{"formula": "non-crystalline InGaZnO4 carrying 6.9 OH per nm² of surface", "case": "C atom (in C6H16HfN2; bonded to 3 H and C; 0.6 Å below the adsorbate-free surface's top heavy atom) of the adsorbed product of the step O-H* + O-Hf(NEtMe)3* → (O)2Hf(NEtMe)2* + HNEtMe (earlier: Hf(NEtMe)4 binds at O-H and loses NEtMe as HNEtMe), coverage 0.86 per nm²", "xc": "r2SCAN on r2SCAN+rVV10 geometries", "remark": "one small patch, and a learned potential made the glass; the surface is metastable, as it has a lower form; the product may have lower forms", "ground-state Bader charge of C [e]": -0.05, "C Bader charge (core-hole state, incl. hole charge) [e]": -1.15, "Bader electron gain ΔN of the adsorbate in response to core ionization (overestimates the transferred charge)": 0.09}